First-principles data

[PBE+U] Ba2GdHg10Zn (Immm): mean atomic volume = 28 Å³/atom